First-principles data

r2SCAN on r2SCAN+rVV10 geometries predicts that a surface Ir atom (bonded to 9 Ir, and to Si of the adsorbate; 0.1 Å above the adsorbate-free surface's top heavy atom; one of 2 alike) beside reacted SiH2I2 (split into SiH (on Ir), H (on Ir) and 2 × I (on Ir)) on bare Ir(111) (coverage 0.98 per nm²) (remark: other products may be lower) has a ground-state partial charge on Ir from Bader analysis of -0.48 e, a Bader atomic charge q(Ir) in the core-hole final state, hole charge counted of -0.59 e and a spread of initial-state Ir 4f7/2 binding-energy shifts over like sites (maximum minus minimum) of 0.09 eV.